HSE06 run on S2SeY2 (space group No. 70) finished: theoretical least direct gap = 2.36 eV